Task: estimate the SevenNet-l3i5 (machine-learned potential) result for PdCu2Al3 intermetallic [P4/mmm].
Answer: E_f -0.4 eV per atom

Q: What does SCAN give for SrCaMg4P2As2 [Cm] (remark: doubtful: it includes the strain energy of another functional's geometry)?
A: The E_f is -1.1 eV per atom.